DFT results

r2SCAN gives an O atom (neighbours Zn at 1.99 Å (which has 4 O), Zn at 2.00 Å (4 O), Ga at 2.06 Å (5 O), In at 2.25 Å (5 O); 2.3 Å from the defect) at an O vacancy (charge +2; the missing O was bonded to 1 In, 1 Ga and 2 Zn; nearest metals Zn at 1.8 Å, Zn at 1.8 Å, Ga at 2.7 Å, In at 3.0 Å and Zn at 3.0 Å) in amorphous InGaZnO4 (cooled at 3 K/ps) (remark: such values missed their lab check; a learned potential made the glass; includes a lasting rearrangement of the glass; the sign means little, as η is near 1) a ¹⁷O QCC (C_Q) of 2.83 MHz and an asymmetry parameter η of the electric field gradient tensor of 0.89.